DFT results

amorphous TiO2, Co on Ti's site by HSE06 (remark: this method failed its lab check; a learned potential made the glass) → standard deviation over sites of the transition level above valence band (-1/-2) 0.38 eV
amorphous Si3N4, Se on Si's site by HSE06 (remark: this method failed its lab check in oxides; a learned potential made the glass; the carrier often lies away from the defect) → standard deviation over sites of the transition level above valence band (+2/0) 0.34 eV
a-O-Ge (33.3 at.% Ge, balance O), point defect C_i by HSE06 (remark: this method failed its lab check; a learned potential made the glass; the carrier often lies away from the defect) → standard deviation over sites of the transition level above valence band (0/-1) 0.19 eV
a-Al-N (50 at.% N, balance Al), point defect Co_Al by HSE06 (remark: this method failed its lab check in oxides; a learned potential made the glass) → standard deviation over sites of the transition level above valence band (0/-1) 0.35 eV
a-O-La-Hf (18.2 at.% La and 18.2 at.% Hf, balance O), point defect Cl_i by HSE06 (remark: this method failed its lab check; a learned potential made the glass) → standard deviation over sites of the transition level above valence band (0/-1) 0.31 eV